With PBEsol, we obtain for BaPb3Se4 (space group Pm-3m) a hole mass (harmonic mean over directions) of 0.139 m_e, a shear modulus (Hill average) of 24.87 GPa, a Young's modulus (Hill average) of 63.83 GPa, an energy of mixing from BaSe and PbSe in the Fm-3m structure of 26.50 meV/atom, a Poisson's ratio (Hill average) of 0.283 and a longitudinal speed of sound in a polycrystal of 3.337 km/s.
With r2SCAN, we obtain for MgHgS2 (space group P-4m2) (ε_biax = -2% in the (001) plane) a hole mass (harmonic mean over directions) of 0.424 m_e, an energy relative to the unstrained cell of 3.090 meV/atom and a mean in-plane stress, positive in tension of -1.014 GPa.
Calculations on InGaAlP3 (space group P3m1) (+2.4% axial strain in the [0001] direction) with LDA yield a hole mass (harmonic mean over directions) of 0.230 m_e, an energy relative to the unstrained cell of 5.418 meV/atom and a uniaxial stress, positive in tension of 3.400 GPa.
With PBEsol, we obtain for InGaN2 (space group R-3m) (remark: doubtful) a hole mass (harmonic mean over directions) of 0.600 m_e.